DFT results

Crystal	Space group	Case	Theory	Remark	Substitutional energy [eV]
NiCo2Si6	P-3m1	Sb-on-Si substitution (next to 1 Co and 3 Ni), substitution level 1/24	PBEsol	-	1.8
In2Ga3Al3N8	Pm	Ge substituting for Al (site 2 of 3), 1 in 6	PBE	doubtful: it includes the strain energy of another functional's geometry	3.5
NbWS4	P-6m2	Ta substituting for Nb, 1 in 4	PET-OMat-S (machine-learned potential)	doubtful: it includes the strain energy of another functional's geometry	-0.1
SnZrTe	P4/nmm	Pb-on-Zr substitution, substitution level 1/8	PBE	-	2.2